Simulation summary

crystal & system & method & remark & quadrupole coupling C_Q of ¹¹⁵In [MHz] \\
\hline
amorphous InGaZnO4 (cooled at 270 K/ps) & In atom (bonded to 6 O; 3.64 Å from the defect) at interstitial H (charge -1; as H on metal; nearest metals In at 1.8 Å, In at 1.9 Å, In at 2.6 Å, Zn at 3.2 Å and In at 3.6 Å) & HSE06 on r²SCAN geometries & such values missed their lab check, which had only other elements; a learned potential made the glass; usually not the lowest form at this charge & -126 \\